DFT-r2SCAN run on amorphous form of Ga2O3, Ga atom (neighbours O at 1.89, 1.91, 2.05 and 2.13 Å; nearest metal Ga at 3.10 Å; 1.77 Å from the defect) with the most spin in its sphere at an O vacancy (charge +1; the missing O was bonded to 3 Ga; nearest metals Ga at 1.8 Å, Ga at 1.9 Å, Ga at 2.6 Å, Ga at 3.1 Å and Ga at 3.5 Å) (remark: a learned potential made the glass; this form is never the stable one in HSE06) finished: integrated s spin density within the atom's PAW sphere = 0.133 electrons, p-electron spin moment of the atom within its PAW sphere = 0.090 electrons, d spin density integrated over the atom's PAW sphere = 0.004 electrons
rev-vdW-DF2//r²SCAN+rVV10 run on (001) surface of SnF4, reaction Sn* + PMe3(g) → Sn(PMe3)* at a top Sn atom (originally bonded to 6 F), 1.65 nm² cell (remark: not checked against measurements; a state may be metastable) finished: energy change on ligand uptake = -2.57 eV
r²SCAN with semicore states run on amorphous In-Ga-Zn oxide (In:Ga:Zn = 1:1:2), In atom (bonded to 6 O at 2.07 to 2.22 Å), defect-free, quenched sample 6 (remark: such values missed their lab check, which had only other elements; a learned potential made the glass) finished: ¹¹⁵In quadrupole coupling C_Q (eQV_zz/h) = 67 MHz
DFT-r2SCAN run on an O vacancy holding one H in amorphous InGaZnO4, charge +1, with H bonded to Ga at 1.57 Å, and 2.77 Å from the nearest O (remark: a learned potential made the glass; this method's wavenumbers just missed their lab check) finished: maximum harmonic vibrational wavenumber of H = 1809 cm⁻¹, net atomic charge of H from Bader analysis = -0.41 e
RPBE ΔSCF on r²SCAN+rVV10 geometries run on bare, unpassivated (100) TiN, Cl atom (bonded to Ti, and to Ti of the surface; one of 4 alike) of intact adsorbed TiCl4, coverage 0.86 per nm² (remark: not checked against measurements) finished: Cl 2p3/2 BE shift (after adding the work function of the surface without adsorbates, reference: Cl attached to Ti in TiCl4 vapor) = -4.16 eV
r²SCAN + a Boltzmann size-effect model run on orthorhombic intermetallic Cu3Al (Pmmn), averaged over orientations, single crystal with fully diffuse surfaces, with the a axis shorter than b (remark: not checked against measurements; its bulk resistivity comes from a calculation that missed its lab check) finished: ρ_film (5 nm, 295 K) = 11.8 μΩ·cm, ρ_film (10 nm, 295 K) = 8.45 μΩ·cm, ρ_film (20 nm, 295 K) = 6.55 μΩ·cm, ρ_film (50 nm, 295 K) = 5.33 μΩ·cm
DFT-HSE06 run on an O vacancy with added S near the interface of amorphous HfO2 on amorphous InGa3Zn2O8, 0.2 Å into the amorphous HfO2 from interface 1 (remark: one site in one model; one charge is only metastable; the glass itself may hold the carrier; includes a wider rearrangement of the stack; its depth differs with its charge; this method missed its lab check) finished: (+4/+3) charge transition level above the a-InGa3Zn2O8 VBM = 3.78 eV
ωB97M-V//ωB97X-D3(BJ) run on gaseous ScCl2I, name: dichloroiodoscandium (remark: not checked against measurements; probably a little low, as the bonds to iodine come out too short) finished: vertical electron affinity = 1.79 eV, first VDE of the corresponding monoanion = 2.33 eV
DFT-PBEsol run on NH2/H-terminated Si(100)-(2×1) (one of each per dimer, all NH2 on the same side of the dimer row), band of the symmetric C-H stretch of CH3 bonded to Si (3 modes per cell) at the reacting site after the step N-H* + SiMe3(NMe2) → N-SiMe3* + HNMe2, 1.2 nm² cell (remark: the product may have lower forms) finished: bond length averaged over the stretching bonds = 1.104 Å
rev-vdW-DF2 run on CH3C(CH2)(CH3)N adsorbed on the Mo(110) surface precovered with 7.1 × 10^14 Cl atoms/cm², 1.12 nm² cell (remark: the layer rearranges into a higher form than its reference, and a lower one may exist) finished: d(C_ads–Mo_surf), shortest = 2.25 Å, d(N_ads–Mo_surf), shortest = 2.08 Å, longest C–C bond in the adsorbed species = 1.55 Å, intra-adsorbate C–N bond length = 1.51 Å
ωB97M-V/SMD//B3LYP-D4 with no outer waters run on [Bi(HO2)2(H2O2)(OH)] dissolved in water, distorted seesaw, singlet, ligand bound by 2 O and 1 OH, protonated at O ×3 and coordinated O; ligand, in any protonation state: peroxide finished: partial charge on Bi from IAO population analysis = 1.75 e, IAO fragment charge of the H2O2 ligand = -0.03 e, mean IAO partial charge per coordinated HO2 = -0.62 e, IAO charge on the hydroxide ligand = -0.49 e, maximum hydrogen IAO charge = 0.433 e
RPBE//rev-vdW-DF2 run on the reaction WOBr* → WO* + Br* on W(110) finished: activation energy from the adsorbed reactant = 0.62 eV
DFT-r2SCAN run on monoclinic HfO2 (P21/c), C on O's site next to interstitial H, charge -1, on the O site with 4 Hf at 2.14 to 2.25 Å (remark: such values missed their lab check) finished: O 1s BE shift vs. the defect-free crystal in the initial-state approximation (single atom 3.1 Å from the defect centre, 3rd highest in value of 3 environments at this distance) = -0.32 eV, initial-state ΔE_B(O 1s) w.r.t. perfect crystal (one atom at r = 3.1 Å from defect center, 2nd highest value of 3 site types at this r) = -0.26 eV, initial-state O 1s core-level binding-energy shift relative to the perfect crystal (single atom 3.1 Å from the defect center, highest value among 3 inequivalent sites at that distance) = -0.20 eV, initial-state O 1s core-level binding energy shift relative to the pristine crystal for an atom 3.2 Å from the defect center = -0.22 eV, initial-state O 1s core-level binding energy shift relative to the pristine crystal for an atom 4.2 Å from the defect center = -0.30 eV, initial-state O 1s core-level binding energy shift relative to the pristine crystal for an atom 4.7 Å from the defect center = -0.32 eV
BEEF-vdW on rescaled rev-vdW-DF2 geometries run on Ru(10-11) with one Ru atom 2.3 Å below the surface replaced by Br (remark: the same calculation in rev-vdW-DF2 missed its lab check on pure metals; metastable, as the impurity lies over 1 eV lower away from the site) finished: formation energy of substitutional Br on the Ru site relative to HBr(g) − 1/2 H2(g) and Ru(s) = 4.54 eV, seg. energy (ref. like site at depth 4.4 Å, negative favors this site) = 0.22 eV
r²SCAN ΔSCF on HSE06 geometries run on Al2O3/Si(001) stack, O atom (bonded to 4 Al at 1.82 to 2.29 Å; 5.4 Å into the amorphous Al2O3 from the interface) in a stack (remark: atoms' shifts narrowly missed their lab check; one small model of the interface) finished: O 1s chemical shift from the average binding energy in the bulk-like region of the amorphous Al2O3 = 0.48 eV
ωB97M-V//ωB97X-D3(BJ) run on the gas-phase dissociative ionization e⁻ + WF5(OSiMe3) → WF4(OSiMe3)⁺ + F + 2 e⁻ (remark: not checked against measurements) finished: thermochemical threshold at 0 K = 12.34 eV
DFT-r2SCAN run on amorphous Ga-Zn mixed oxide with a molar Ga-to-Zn ratio of 2:1, O atom (neighbours Ga at 1.85 Å (which has 4 O), Ga at 1.87 Å (4 O), Zn at 1.94 Å (4 O); 5.59 Å from the defect) at an O vacancy holding one H (charge 0; as H on metal; the missing O was bonded to 2 Ga and 2 Zn; nearest metals Zn at 1.7 Å, Ga at 2.1 Å, Zn at 2.4 Å, Ga at 2.5 Å and Ga at 3.5 Å) (remark: a learned potential made the glass; this form is never the stable one in HSE06) finished: integrated s spin density within the atom's PAW sphere = 0.011 electrons, p-electron spin moment of the atom within its PAW sphere = 0.053 electrons
HSE06 on r²SCAN+rVV10 geometries run on Ca and Si co-doped wurtzite AlN (8.33% and 8.33% of cation sites, respectively), (0001) film at -3% biaxial strain, one quasi-random Al40Ca4Si4N48 cell (remark: this method missed its lab check) finished: computed band gap (counting any defect levels) = 4.59 eV
r²SCAN on HSE06 geometries run on Si2N2O (Cmc21), interstitial H next to interstitial H, charge +1, spin 1/2, about C1 symmetry, nucleus: H with 1 H at 1.52 Å, part of the defect and with the most spin (remark: this charge is never the stable one) finished: isotropic hyperfine constant a of the ¹H nucleus = 1350 MHz, T(¹H) (A∥ = A_iso + 2T) = 4.17 MHz, Voronoi atomic spin population ρ = 0.734 electrons
B2GP-PLYP-D3(BJ)//ωB97X-D3(BJ) run on AsH2⁻ formation by dissociative electron capture in gaseous AsH2(vinyl) with loss of a C2H3 radical (remark: not checked against measurements) finished: thermochemical threshold at 0 K = 1.90 eV
scalar-relativistic CCSD(T) run on isolated neutral Ga–Pt atom pair, lowest electronic state found, relative to the separate atoms (remark: not checked against measurements; lacks spin-orbit coupling, which matters here) finished: pair interaction energy at an interatomic distance of 1.6 Å = 7.222 eV, pair interaction energy at an interatomic distance of 1.8 Å = -0.283 eV, pair interaction energy at an interatomic distance of 2 Å = -2.968 eV
ωB97X-D3(BJ) run on the gas-phase ligand exchange RhCl(PF3)2 + Al(CH3)3 → Rh(CH3)(PF3)2 + Al(CH3)2Cl finished: reacting Rh-Cl bond length in reactant 1 = 2.26 Å, Mayer bond order of the first reactant's reacting rhodium–chlorine bond = 0.86, Rh partial charge in the first reactant (Hirshfeld scheme) = 0.13 e, bond distance d(Al–C) (reactant 2, reacting bond) = 1.96 Å, Al-C Mayer BO (reacting bond, reactant 2) = 1.05, Hirshfeld atomic charge q(Al) in the second reactant = 0.59 e
r²SCAN + T-matrix and Boltzmann transport run on 4H-CSi (P6_3mc), yttrium-on-silicon substitution (Y_{Si}), 4H polytype, quasi-cubic (k) Si site, charge -1, no free-carrier scattering, 1e20 defects/cm³, averaged over directions (remark: this method missed its lab check on dopants that give free carriers; the defect's scattering is probably a little low) finished: κ_L (300 K, defect IFC perturbation only) = 200 W m⁻¹ K⁻¹
DD-PBE0 run on single N-for-O substitution in an amorphous oxide with cation composition In:Ga:Zn = 2:1:3, at an O site originally bonded to Zn at 1.94 Å, Zn at 1.97 Å, In at 2.12 Å, In at 2.27 Å, Fermi level at the conduction band minimum, against ½N2 and ½O2 (remark: a learned potential made the glass; not checked against measurements, and a related check on crystals missed; a single hole may be bound too weakly; one site in one model) finished: E^f (q = 0) = 4.88 eV